crystal; system; functional; remark; barrier height from the adsorbed reactant to the transition state [eV]
elementary step Ru(CH2CHCHCH2)(CO)2* + * → Ru(CH2CHCHCH2)(CO)* + CO* on Ru(0001); -; rev-vdW-DF2; this method missed its lab check; 0.34
reaction Mo((CH3)3CN)2(N(CH3)2)2* → Mo((CH3)3CN)2(CH3NCH2)(N(CH3)2)* + H* on Mo(110) precovered with 9.1 NH per nm²; lateral cell area: 1.75 nm²; rev-vdW-DF2; "this method missed its lab check on clean surfaces' barriers; it may split as it lands; the layer rearranges into a higher form than its reference, and a lower one may exist"; 0.81